DFT results

r²SCAN run on MgZnO₂ (Pmc2₁) with Ce replacing 3.12% of the Zn atoms, a dopant density of 6.6×10²⁰ cm⁻³, neutral dopants arranged periodically in an ordered alloy, fixed undoped r2SCAN cell, without spin-orbit interaction (remark: not checked against measurements; its carriers are neither clearly free nor bound) finished: mean energy of the second-lowest majority-spin Ce f level in the conduction band (above the valence band edge) = 4.65 eV, bottom of the second-lowest majority-spin Ce f level in the conduction band (above the valence band edge) = 3.98 eV, top of the second-lowest majority-spin Ce f level in the conduction band (above the valence band edge) = 5.12 eV, filling of the second-lowest majority-spin Ce f level in the conduction band = 0.0 %, share on Ce of the second-lowest majority-spin Ce f level in the conduction band = 83 %